HCoOCl in P63mc, (11-20) surface, 4.9 Å film
functional: HISS
ionization potential: 8.96 eV

W₂NiB₂ (tungsten nickel boride) in Immm, point defect C_B, 1-in-14 replacement
functional: PET-MAD-S 1.6 (machine-learned potential)
substitution energy: 2.18 eV